First-principles data

DFT-r2SCAN gives GaSb [F$\bar{4}$3m] (in tension along [111], other stresses relaxed) a d(Ga–Sb) of the most stretched bond at tensile strain ε = 0% of 2.657 Å, a d(Ga–Sb) of the most stretched bond at tensile strain ε = 1% of 2.672 Å, a d(Ga–Sb) of the most stretched bond at tensile strain ε = 2.5% of 2.697 Å, a d(Ga–Sb) of the most stretched bond at tensile strain ε = 5% of 2.745 Å, a d(Ga–Sb) of the most stretched bond at tensile strain ε = 7.5% of 2.798 Å and a d(Ga–Sb) of the most stretched bond at tensile strain ε = 10% of 2.858 Å.